formula & system & theory & remark & ¹⁷O C_Q [MHz] \\
\hline
InGaZnO4 in the amorphous state & O atom (bonded to 2 In, 1 Ga and 1 Zn; 3.34 Å from the defect) at interstitial H (charge -1; as a hydroxyl; nearest metals Zn at 2.3 Å, Ga at 2.4 Å, Zn at 2.6 Å, Ga at 2.7 Å and Zn at 2.7 Å) & LAK on r²SCAN geometries & such values missed their lab check; a learned potential made the glass; the structure isn't a minimum in HSE06; it may ionize in a larger cell; metals trap two of the electrons, and in HSE06 such forms are almost never as stable as charge +1; includes a lasting rearrangement of the glass & 3.54 \\